{"compound": "I41/a NbO2(100) on I41/amd YPO4(100)", "method": "r²SCAN+rVV10 with HSE06 band edges", "ΔE_v (film relative to the substrate) [eV]": 3.81, "ΔE_c (film relative to the substrate) [eV]": -2.54}